AuPt9V2 [No. 123], neutral vacant Pt site (site 3 of 4), 24-atom supercell, elemental reference states / PBEsol / formation energy: 1.88 eV
WMn2Si [P4/mmm], neutral W vacancy, 32-atom cell, from the pure elements / r2SCAN / formation energy: 2.33 eV
In5N2PAs2 [No. 8], neutral Cu interstitial defect, 30-atom supercell, elemental reference states / r2SCAN / formation energy: 0.57 eV
AlSc4YN6 [No. 25], neutral vacant N site (site 2 of 6), 48-atom supercell, elemental reference states / r2SCAN / formation energy: 3.01 eV
RuNbK2O6 [No. 225], neutral vacant K site, 30-atom supercell, elemental reference states / PBEsol / formation energy: 3.53 eV
TiTaW2Co12 [Amm2], neutral W vacancy (site 1 of 2), 32-atom cell, from the pure elements / PET-OMat-S (machine-learned potential) / formation energy: 3.27 eV
VF3 (vanadium trifluoride) [No. 221], neutral vacant F site, F-rich limit, 32-atom supercell / r2SCAN (remark: doubtful) / formation energy: 4.80 eV
Al2Fe6B [No. 189], neutral N interstitial defect, 27-atom supercell, elemental reference states / MACE-MPA-0 (machine-learned potential) / formation energy: 0.01 eV
ordered In0.5Al0.5P0.5Sb0.5 [No. 160], neutral vacant P site (next to 4 Al), 32-atom supercell, elemental reference states / r2SCAN / formation energy: 3.72 eV
Ti8C4N3O [No. 166], neutral vacant Ti site (next to 3 C, 2 N and 1 O), 32-atom supercell, elemental reference states / OFR2 (remark: doubtful: it includes the strain energy of another functional's geometry) / formation energy: 4.94 eV
Cu2Nb [No. 194], neutral vacant Cu site (site 2 of 2), Cu-rich limit, 36-atom supercell / PET-MAD-S 1.6 (machine-learned potential) / formation energy: 2.06 eV
Sc4GeSe3 [No. 139], neutral Sc self-interstitial, 32-atom supercell, elemental reference states / N12 (remark: doubtful: it includes the strain energy of another functional's geometry) / formation energy: 3.32 eV
In2CdGeO6 [No. 146], neutral Ne interstitial defect, 40-atom supercell, elemental reference states / r2SCAN / formation energy: 2.25 eV
NiIr3La2P4 [No. 115], neutral P antisite on the Ni site, 40-atom supercell, elemental reference states / PBEsol / formation energy: 0.47 eV
CdS [P1], neutral S vacancy (site 2 of 6), 36-atom cell, Cd-rich / TM (remark: doubtful: it includes the strain energy of another functional's geometry) / formation energy: 1.16 eV
Sc4Pt2AgZn [R-3m], neutral Zn vacancy, 32-atom cell, from the pure elements / HSE06 (remark: doubtful: it includes the strain energy of another functional's geometry) / formation energy: 0.79 eV
Ta3MoS7Se [R3m], neutral N interstitial, 36-atom cell, from the pure elements / HSE06+D3(BJ) (remark: doubtful: it includes the strain energy of another functional's geometry) / formation energy: 1.38 eV
Al4P2AsSb [Amm2], neutral P vacancy, 48-atom cell, from the pure elements / PBEsol / formation energy: 3.38 eV
BiSrCsBr6 [No. 149], neutral Bi antisite on the Br site, 27-atom supercell, elemental reference states / r2SCAN / formation energy: 3.62 eV
HfCu2As2 [No. 164], neutral Li interstitial defect, 30-atom supercell, elemental reference states / HSE06 (remark: doubtful: it includes the strain energy of another functional's geometry) / formation energy: -0.35 eV
Al3Pd5 [No. 193], neutral vacant Al site, Al-rich limit, 32-atom supercell / PET-OMAD-S (machine-learned potential) / formation energy: 2.63 eV
Sr2Pt4Zn3Al [P-4m2], neutral Zn-on-Pt antisite (site 1 of 3), 40-atom cell, from the pure elements / HSE06 (remark: doubtful: it includes the strain energy of another functional's geometry) / formation energy: 1.58 eV
InGa2AlAs4 [Pm], neutral In-on-Ga antisite (site 1 of 2), 32-atom cell, from the pure elements / PET-OMat-S (machine-learned potential) / formation energy: 0.26 eV
Al4NiPtCo2 [No. 166], neutral Al antisite on the Pt site, 32-atom supercell, elemental reference states / PET-OMat-S (machine-learned potential) / formation energy: 2.33 eV
W2NbTaC3 [No. 160], neutral vacant W site (3-fold site), 28-atom supercell, elemental reference states / HSE06 (remark: doubtful: it includes the strain energy of another functional's geometry) / formation energy: 2.02 eV
SnSiGe2 [P-4m2], neutral Ge-on-Si antisite, 32-atom cell, from the pure elements / r²SCAN+rVV10 / formation energy: -0.09 eV
NiSb2 [Pa-3], neutral B interstitial, 24-atom cell, Ni-rich / PBEsol / formation energy: 1.66 eV
ordered Sn0.5Ge0.5S0.75Se1.25 [No. 156], neutral vacant Ge site (next to 6 Se), 36-atom supercell, elemental reference states / r2SCAN (remark: doubtful: it includes the strain energy of another functional's geometry) / formation energy: 2.96 eV
PbFrCO3F [No. 187], neutral F self-interstitial, 28-atom supercell, elemental reference states / mBEEF (remark: doubtful: it includes the strain energy of another functional's geometry) / formation energy: -0.49 eV
InNi6V [No. 123], neutral vacant In site, 32-atom supercell, elemental reference states / HSE06 (remark: doubtful: it includes the strain energy of another functional's geometry) / formation energy: 2.86 eV
V4CrCo [P4/mmm], neutral Co-on-Cr antisite, 24-atom cell, from the pure elements / r²SCAN+rVV10 / formation energy: -0.16 eV
Al4Ni2MoNb [No. 115], neutral Al antisite on the Ni site, 32-atom supercell, elemental reference states / r2SCAN / formation energy: -0.86 eV